DFT results

## HfZr4C4 (I4/m)
r²SCAN results
resistivity–mean free path product along the worst axis: 24.2 ×10⁻¹⁶ Ω m²

## As3Fe4Ge (Pm)
r²SCAN results
calculated band-gap energy: 0.00 eV

## MnNiZn2 (I4/mmm)
r²SCAN results
average QTAIM atomic volume of Mn: 11.7 Å^3
average QTAIM atomic volume of Ni: 13.5 Å^3
average QTAIM atomic volume of Zn: 12.9 Å^3

## Y6Sb2As3Te (C2/m)
r²SCAN+rVV10 results
DOS-weighted average of E − EF over occupied Te 5p states: -4.02 eV